At the r2SCAN+rVV10 level, InOCl in Pmmn shows an elastic constant C44 of 11.8 GPa, an elastic constant C55 of 16.0 GPa and an elastic constant C66 of 48.4 GPa.
At the r2SCAN+rVV10 level, BaBi4O6Cl2 in No. 139 shows an ε″ (interband, 3 eV) of 1.7 and an ε″ (interband, 5 eV) of 6.4.
According to DFT-HSE06, Mg3TcN4 in No. 31 has a calculated band gap E_g of 1.0 eV.
At the DFT-r2SCAN level, Ce3ThU2N6 in No. 12 shows a V/N of 16 A^3/atom.
At the DFT-r2SCAN level, Sc3Rh4Ga8 in No. 225 shows a plasma energy of 3.43 eV, an RMS Fermi velocity of 4.61 ×10⁵ m/s and a λ × ρ_0 of 20.2 ×10⁻¹⁶ Ω m².
According to r2SCAN+rVV10, AgSbS3 in R-3 has an average net Bader charge per Ag atom of 0.45 e, an average net Bader charge per Sb atom of 1.69 e and an average net Bader charge per S atom of -0.71 e.
At the DFT-r2SCAN level, Sr2MgPd4Ga3 in No. 115 shows an average Bader volume of Sr of 18.8 Å^3, an average Bader volume of Mg of 7.2 Å^3, an average Bader volume of Pd of 26.0 Å^3 and an average Bader volume of Ga of 18.2 Å^3.
According to DFT-r2SCAN, Na4TeO5 in No. 2 has a per-atom electron population of the occupied Te(5s) states of 0.7, a barycentre of the filled part of the Te 5s band referenced to the valence band edge E_v of -8.76 eV, a per-atom electron population of the occupied Te(5p) states of 1.3, a barycentre of the filled part of the Te 5p band referenced to the valence band edge E_v of -4.63 eV, a per-atom electron population of the occupied O(2p) states of 5.2 and a barycentre of the filled part of the O 2p band referenced to the valence band edge E_v of -1.66 eV.